{"compound": "monoclinic HfO2", "system": "oxygen divacancy (VO–VO), charge state +1, total spin 1/2, O sites with CN = 4 (avg. O–Hf 2.20 Å) and CN = 3 (avg. 2.08 Å), point group ≈ C1", "method": "PBEsol on HSE06 geometries", "total net spin on hafnium atoms [electrons]": 0.71, "total net spin on oxygen atoms [electrons]": 0.29}
{"compound": "ordered Hf0.5Zr0.5O2", "space_group": "Pc", "system": "La substituting for Hf (LaHf), polar o-phase, (001) planes stacked Hf/Zr/Hf/Zr, q = 0, spin state S = 1/2, local symmetry ~C1", "method": "DD-PBE0 on HSE06 geometries", "remark": "a lower, rearranged state exists; the defect's images may have set the spin's place", "total net spin on hafnium atoms [electrons]": -0.03, "total net spin on lanthanum atoms [electrons]": 0.01, "total net spin on oxygen atoms [electrons]": 1.03, "total net spin on zirconium atoms [electrons]": -0.01}
{"compound": "HfSiO4", "space_group": "I41/amd", "system": "vacancy of Hf, charge -3, spin 1/2, about Cs symmetry", "method": "DD-PBE0 on HSE06 geometries", "remark": "this charge is never the stable one", "total net spin on hafnium atoms [electrons]": -0.01, "total net spin on oxygen atoms [electrons]": 1.01, "total net spin on silicon atoms [electrons]": -0.01}
{"compound": "α-quartz SiO2", "space_group": "P3221", "system": "Hf substituting for Si neighboring an O vacancy (HfSi–VO), spin-1/2 center with charge +1 and roughly C1 symmetry", "method": "DD-PBE0 on HSE06 geometries", "remark": "this charge is never the stable one", "total net spin on hafnium atoms [electrons]": 0.29, "total net spin on oxygen atoms [electrons]": 0.26, "total net spin on silicon atoms [electrons]": 0.46}